We ran PBEsol on HSE06 geometries on Ga replacing In (Ga(In)) in bixbyite In2O3 in Ia-3 (charge +1, spin 1/2, on the In site with 6 O at a mean 2.18 Å, about C1 symmetry, nucleus: In with 6 O at 2.11 to 2.34 Å, 2.34 Å from the atom with the most spin) and found that its ¹¹⁵In nuclear quadrupole coupling constant is 169 MHz and its integrated spin magnetization in the atom's Voronoi volume is -0.004 electrons.